Simulation summary

We ran r²SCAN+rVV10//rev-vdW-DF2 on the reaction MoCl5* → MoCl4* + Cl* on Mo(110) precovered with 10.7 Si per nm² (1.12 nm² cell) (remark: the same calculation in rev-vdW-DF2 missed its lab check on clean surfaces' barriers; no saddle, as the path falls straight to the products) and found that its energy of the proposed path's top relative to the gas-phase reactant is -3.30 eV.